Computed values

the WMn2Sn (110) surface (No. 225) (6.5 Å film) was studied in GGA-PBE (remark: doubtful), where its mean nearest-neighbour distance equals 2.558 angstrom, its separation of the film's two opposite outermost atomic planes equals 5.095 angstrom and its min. internuclear distance equals 2.523 angstrom.
Within GGA-PBEsol, the InGaNSb (11-20) surface (No. 160) (5.8 Å film) is found to have a mean nearest-neighbour distance of 2.134 angstrom, a separation of the film's two opposite outermost atomic planes of 4.887 angstrom and a min. internuclear distance of 1.849 angstrom.